Computed values

Q: What does HSE06 give for zinc substituting for hafnium near the interface of amorphous HfO$_2$ on amorphous InGa$_3$Zn$_2$O$_8$ (layer: amorphous HfO$_2$, distance from interface 2: 5.6 Å, bonded atoms: 7 O) (remark: one site in one model; a metastable level; includes a wider rearrangement of the stack; involves a charge at which the stack's own anions bond to each other; not converged with the cell's size; this method missed its lab check)?
A: The thermodynamic charge-state transition energy (0/-1) measured from the valence band top of amorphous InGa$_3$Zn$_2$O$_8$ is 1.57 eV, the separation between the amorphous InGa$_3$Zn$_2$O$_8$ conduction-band edge and the 0/-1 trap level, E$_C$ − E$_t$ is 1.30 eV, the thermodynamic charge-state transition energy (0/-1) measured from the valence band top of amorphous HfO$_2$ is 1.46 eV and the separation between the amorphous HfO$_2$ conduction-band edge and the 0/-1 trap level, E$_C$ − E$_t$ is 4.09 eV.